DFT results

Te-site Ni in free-standing 2H-MoTe₂ single layer by r2SCAN+rVV10 (remark: a lower bound, as the guest's own compounds aren't counted; not checked against measurements) => E^f(q = 0) at the Mo-rich limit, Ni chemical potential set by bulk fcc Ni 2.70 eV, E^f(q = 0) at the Te-rich limit, Ni chemical potential set by bulk fcc Ni 3.04 eV
Mo-site Os in free-standing 2H-MoS₂ single layer by rev-vdW-DF2 (remark: not checked against measurements) => uncharged-defect formation energy (μ_Os from hcp Os, μ_Mo from bcc Mo) 3.32 eV
W-site Bi in free-standing 2H-WSe₂ single layer by DFT-HSE06 (remark: not checked against measurements) => formation energy when neutral (from solid Bi and bcc W) 5.46 eV
Sc on W's site in free-standing monolayer 2H-WS2 by r2SCAN+rVV10 (remark: not checked against measurements) => uncharged-defect formation energy (μ_Sc from hcp Sc, μ_W from bcc W) 0.00 eV
Se-site Sb in free-standing 2H-MoSe₂ single layer by DFT-HSE06 (remark: a lower bound, as the guest's own compounds aren't counted; not checked against measurements) => E_form (neutral, Mo-rich, solid Sb reservoir) 1.02 eV, E_form (neutral, Se-rich, solid Sb reservoir) 2.18 eV
H_S in free-standing monolayer GaS by r2SCAN+rVV10 (remark: not checked against measurements) => formation energy for q = 0, chemical potentials from H₂ gas and α-S 3.40 eV
P adatom defect in free-standing monolayer h-BN by rev-vdW-DF2 (remark: not checked against measurements) => formation energy when neutral (from black P) 3.49 eV
Cr substituting for Hf in free-standing monolayer 1T-HfS₂ by r2SCAN+rVV10 (remark: depends on the cell's size; a lower bound, as the guest's own compounds aren't counted; not checked against measurements) => formation energy at q = 0 under hafnium-rich conditions with body-centered cubic chromium as the Cr source 3.73 eV, formation energy at q = 0 under sulfur-rich conditions with body-centered cubic chromium as the Cr source -1.48 eV